We ran MACE-MPA-0 (machine-learned potential) on Ru7NiSi12 [C222] (remark: doubtful: the cell and its end members may not have kept one structure) and found that its mixing energy relative to Ru2Si3 and Ni2Si3 in the P-4c2 structure is -3.854 meV atom⁻¹.